Simulation summary

binary-encounter-Bethe (BEB) theory on Hartree-Fock orbitals with an ωB97M-V threshold run on gaseous ICl2, name: iodine dichloride (remark: not checked against measurements; its ionization threshold is unsure) finished: total ionisation cross section σ_ion for 12 eV electrons = 0.316 Å²
binary-encounter-Bethe (BEB) theory on G0W0 levels//ωB97X-D3(BJ) run on gaseous FeH2, name: iron dihydride (remark: not checked against measurements) finished: total ionisation cross section σ_ion for 12 eV electrons = 0.399 Å², total ionisation cross section σ_ion for 15 eV electrons = 1.22 Å², total ionisation cross section σ_ion for 20 eV electrons = 2.43 Å², total ionisation cross section σ_ion for 30 eV electrons = 3.81 Å², total ionisation cross section σ_ion for 50 eV electrons = 4.72 Å², total ionisation cross section σ_ion for 70 eV electrons = 4.87 Å²
binary-encounter-Bethe (BEB) theory on G0W0 levels//ωB97X-D3(BJ) run on gaseous CF3CH2I, name: 1,1,1-trifluoro-2-iodoethane (remark: not checked against measurements) finished: total ionisation cross section σ_ion for 12 eV electrons = 0.659 Å², total ionisation cross section σ_ion for 15 eV electrons = 1.81 Å², total ionisation cross section σ_ion for 20 eV electrons = 4.04 Å², total ionisation cross section σ_ion for 30 eV electrons = 7.75 Å², total ionisation cross section σ_ion for 50 eV electrons = 11.1 Å², total ionisation cross section σ_ion for 70 eV electrons = 12.0 Å²
binary-encounter-Bethe (BEB) theory on G0W0 levels//ωB97X-D3(BJ) run on gaseous Si(CH2SiMe3)Cl3, name: trichloro(trimethylsilylmethyl)silane (remark: not checked against measurements) finished: total ionisation cross section σ_ion for 12 eV electrons = 0.372 Å², total ionisation cross section σ_ion for 15 eV electrons = 3.40 Å², total ionisation cross section σ_ion for 20 eV electrons = 10.5 Å², total ionisation cross section σ_ion for 30 eV electrons = 20.2 Å², total ionisation cross section σ_ion for 50 eV electrons = 27.5 Å², total ionisation cross section σ_ion for 70 eV electrons = 28.6 Å²
binary-encounter-Bethe (BEB) theory on G0W0 levels//ωB97X-D3(BJ) run on gaseous GeF2(NH2)2, name: diaminodifluorogermane (remark: not checked against measurements) finished: total ionisation cross section σ_ion for 12 eV electrons = 0.129 Å², total ionisation cross section σ_ion for 15 eV electrons = 0.692 Å², total ionisation cross section σ_ion for 20 eV electrons = 2.51 Å², total ionisation cross section σ_ion for 30 eV electrons = 5.75 Å², total ionisation cross section σ_ion for 50 eV electrons = 8.92 Å², total ionisation cross section σ_ion for 70 eV electrons = 9.98 Å²
binary-encounter-Bethe (BEB) theory on G0W0 levels//ωB97X-D3(BJ) run on gaseous SbF4, name: antimony tetrafluoride (remark: not checked against measurements) finished: total ionisation cross section σ_ion for 12 eV electrons = 0.0116 Å², total ionisation cross section σ_ion for 15 eV electrons = 0.108 Å², total ionisation cross section σ_ion for 20 eV electrons = 1.23 Å², total ionisation cross section σ_ion for 30 eV electrons = 3.74 Å², total ionisation cross section σ_ion for 50 eV electrons = 6.43 Å², total ionisation cross section σ_ion for 70 eV electrons = 7.55 Å²
binary-encounter-Bethe (BEB) theory on G0W0 levels//ωB97X-D3(BJ) run on gaseous ZrOF2, name: difluorooxozirconium (remark: not checked against measurements) finished: total ionisation cross section σ_ion for 12 eV electrons = 0.0455 Å², total ionisation cross section σ_ion for 15 eV electrons = 0.622 Å², total ionisation cross section σ_ion for 20 eV electrons = 2.26 Å², total ionisation cross section σ_ion for 30 eV electrons = 4.64 Å², total ionisation cross section σ_ion for 50 eV electrons = 7.04 Å², total ionisation cross section σ_ion for 70 eV electrons = 8.01 Å²
binary-encounter-Bethe (BEB) theory on G0W0 levels//ωB97X-D3(BJ) run on gaseous CHClBr2, name: dibromochloromethane (remark: not checked against measurements) finished: total ionisation cross section σ_ion for 12 eV electrons = 0.491 Å², total ionisation cross section σ_ion for 15 eV electrons = 2.57 Å², total ionisation cross section σ_ion for 20 eV electrons = 6.01 Å², total ionisation cross section σ_ion for 30 eV electrons = 10.4 Å², total ionisation cross section σ_ion for 50 eV electrons = 13.6 Å², total ionisation cross section σ_ion for 70 eV electrons = 14.0 Å²
binary-encounter-Bethe (BEB) theory on Hartree-Fock orbitals with an ωB97M-V threshold run on gaseous GaH2(OEt), name: ethoxodihydridogallium (remark: not checked against measurements) finished: total ionisation cross section σ_ion for 12 eV electrons = 0.225 Å², total ionisation cross section σ_ion for 15 eV electrons = 1.12 Å²
binary-encounter-Bethe (BEB) theory on G0W0 levels//ωB97X-D3(BJ) run on gaseous CF3I, name: trifluoroiodomethane (remark: not checked against measurements) finished: total ionisation cross section σ_ion for 12 eV electrons = 0.384 Å², total ionisation cross section σ_ion for 15 eV electrons = 1.37 Å², total ionisation cross section σ_ion for 20 eV electrons = 3.07 Å², total ionisation cross section σ_ion for 30 eV electrons = 5.96 Å², total ionisation cross section σ_ion for 50 eV electrons = 8.59 Å², total ionisation cross section σ_ion for 70 eV electrons = 9.39 Å²
binary-encounter-Bethe (BEB) theory on G0W0 levels//ωB97X-D3(BJ) run on gaseous SbCl2(SH), name: dichloro(sulfanyl)antimony (remark: not checked against measurements) finished: total ionisation cross section σ_ion for 12 eV electrons = 0.623 Å², total ionisation cross section σ_ion for 15 eV electrons = 2.98 Å², total ionisation cross section σ_ion for 20 eV electrons = 6.97 Å², total ionisation cross section σ_ion for 30 eV electrons = 11.9 Å², total ionisation cross section σ_ion for 50 eV electrons = 15.3 Å², total ionisation cross section σ_ion for 70 eV electrons = 15.5 Å²
binary-encounter-Bethe (BEB) theory on G0W0 levels//ωB97X-D3(BJ) run on gaseous OBr2, name: oxygen dibromide (remark: not checked against measurements) finished: total ionisation cross section σ_ion for 12 eV electrons = 0.369 Å², total ionisation cross section σ_ion for 15 eV electrons = 1.73 Å², total ionisation cross section σ_ion for 20 eV electrons = 4.03 Å², total ionisation cross section σ_ion for 30 eV electrons = 7.00 Å², total ionisation cross section σ_ion for 50 eV electrons = 9.32 Å², total ionisation cross section σ_ion for 70 eV electrons = 9.71 Å²